Calculated properties

- Hf4ZrC2N3 [Imm2, #44], -0.5% biaxial strain parallel to (001): PBE+SOC density of electronic states g(E) within roughly 0.2 eV on either side of the Fermi level 0.267 states/eV per atom